Computed values

1. CsRbPtF6 (P-31c, trigonal): DFT-r2SCAN avg. Bader charge (Cs) 0.95 e, avg. Bader charge (Rb) 0.93 e, avg. Bader charge (Pt) 2.02 e, avg. Bader charge (F) -0.65 e
2. L21 ScAu2In: DFT-r2SCAN 3d-projected electron count per Sc site in the occupied bands 1.9, centroid of the occupied Sc 3d PDOS (E_F = 0) -2.48 eV, 5d-projected electron count per Au site in the occupied bands 9.6, centroid of the occupied Au 5d PDOS (E_F = 0) -5.06 eV, 5s-projected electron count per In site in the occupied bands 1.3, centroid of the occupied In 5s PDOS (E_F = 0) -6.30 eV
3. B2 KF: r²SCAN shifted to the HSE06 gap static index of refraction (electronic only) 1.45, ion-clamped dielectric constant 2.10, n at 589 nm 1.46, ν_d 110, direct absorption onset at α = 1 μm⁻¹ 8.95 eV, theoretical E_onset − E_g 0.04 eV [experimental value: KF (cubic, Fm-3m): refractive index 1.344 (at 5000 nm); KF (phase not stated): electronic permittivity 1.85 (4 K)]
4. Ni6GaSn (P-6m2): DFT-r2SCAN (remark: metallic, and in good metals electrons carry most of the heat) bulk/shear modulus ratio 2.42, longitudinal speed of sound 5.58 km/s, S-wave velocity V_S 2.88 km/s, average speed of sound 3.23 km/s, Debye temperature 421 K, minimum phonon thermal conductivity 1.2 W m⁻¹ K⁻¹